Calculated properties

formula; symmetry; system; theory; result
WNi; P4/mmm; +3.6% shear, axes [100] and [001]; PBE; "near-Fermi-level density of states (DOS, window half-width ≈ 0.2 eV) 0.958 states/eV per atom; elastic strain energy 8.272 meV atom⁻¹; shear stress τ 5.509 GPa"
TiAl2; Cmmm; -2% uniaxial strain along [010]; PET-OMAD-S (machine-learned potential); "elastic strain energy 2.884 meV atom⁻¹; applied uniaxial stress (σ > 0 for tension) -2.924 GPa"
AlCoRuTa; P4mm; -; r2SCAN; Debye temperature (elastic) 420.7 K
Mg9Gd2Os4Zn8; I-42m; -; PBE+U; highest spin moment of any atom 6.970 Bohr magnetons